DFT results

compound	symmetry	system	method	remark	ionisation energy [eV]
PtS2 (platinum disulphide)	-	neutral vacant S site (Va_S) in a sheet, periodic cell with 36 atoms	PBEsol	doubtful	5.9
In8Te2Se3S3	Cm	2D form, 1-layer	HSE06+D3(BJ)	doubtful	6.0
(110)-oriented half-Heusler lithium zinc arsenide surface	-	4.2 Å thick film	r2SCAN+D3(BJ)	-	4.2
CaPb2Br6	-	S dopant on a Br site (S_Br) (next to 3 Pb) in a sheet, 1 out of 18	HSE06	-	7.4
ZrSnSe4	-	2D form	HSE06	doubtful	5.9
LaSeF (lanthanum fluoroselenide)	P6_3/mmc	(11-20) face, 8.4 Å thick film	PBEsol	-	5.0
(010)-oriented Ag3BrI2 surface	Imm2	20.2 Å thick film	LDA	-	5.9
(10-11)-oriented BaZn2Bi2 surface	P-3m1	10.8 Å thick film	r2SCAN	-	3.7